Calculated properties

BEEF-vdW gives rhombohedral Au2AgSn (space group R3m) an E_f of 0.01 eV per atom. DFT-r2SCAN predicts that tetragonal GeCO4 (space group I-4) has an E_f of -1.40 eV per atom. DFT-r2SCAN predicts that tetragonal CsRbMnCl4Br2 (space group I-4m2) has an E_f of -1.67 eV per atom. r2SCAN+D3(BJ) predicts that monoclinic C26H16Te2 (space group P2/c) has an E_f of 0.04 eV per atom. DFT-HSE06 predicts that rhombohedral AgCrTe2 (space group R-3m) has an E_f of -0.36 eV per atom. DFT-r2SCAN predicts that trigonal In6P3AsSb2 (space group P3m1) has an E_f of -0.28 eV per atom. r2SCAN+SOC gives orthorhombic Ta5V3N8 (space group Amm2) an E_f of -1.24 eV per atom. DFT-PBEsol gives orthorhombic Pb2SO (space group Pmma) an E_f of -0.62 eV per atom. WC predicts that trigonal CdHfF6 (space group P-3) (remark: doubtful: it includes the strain energy of another functional's geometry) has an E_f of -3.04 eV per atom. DFT-PBEsol predicts that orthorhombic ZrTa3Al2 (space group Fmm2) has an E_f of -0.17 eV per atom. DFT-r2SCAN gives tetragonal Ca2TiO4 (space group I4/mmm) an E_f of -3.38 eV per atom. RPA@r2SCAN gives tetragonal YGaO3 (space group P4mm) an E_f of -2.88 eV per atom. rev-vdW-DF2 predicts that trigonal GeSb4STe6 (space group P-3m1) has an E_f of -0.16 eV per atom. DFT-PBEsol gives cubic palladium monosilicide (space group F-43m) an E_f of -0.02 eV per atom. When PdSi (Pnma) is measured, the formation enthalpy is -54 kJ/mol. DFT-PBEsol predicts that monoclinic Y3Co2Pb3 (space group C2/m) has an E_f of -0.34 eV per atom. DFT-r2SCAN gives orthorhombic Rh5Sn3 (space group Cmmm) an E_f of -0.39 eV per atom. DFT-r2SCAN gives rhombohedral CdOsBr6 (space group R-3) an E_f of -0.56 eV per atom. DFT-r2SCAN gives orthorhombic Ti6Fe5Al (space group Immm) (remark: doubtful: it includes the strain energy of another functional's geometry) an E_f of -0.22 eV per atom. DFT-r2SCAN predicts that tetragonal BaSr2SnO (space group P4/mmm) has an E_f of -1.66 eV per atom. LAK gives trigonal NiCu2 (space group P-3m1) an E_f of 0.06 eV per atom. DFT-r2SCAN predicts that orthorhombic LuNiIn2 (space group Cmcm) has an E_f of -0.48 eV per atom. DFT-PBEsol gives SrNiIn (space group Pnma) an E_f of -0.25 eV per atom. SevenNet-l3i5 (machine-learned potential) gives orthorhombic Ni3In2 (space group Fddd) an E_f of 0.09 eV per atom. DFT-PBEsol gives orthorhombic Cu2CoI4 (space group Fmm2) an E_f of -0.26 eV per atom.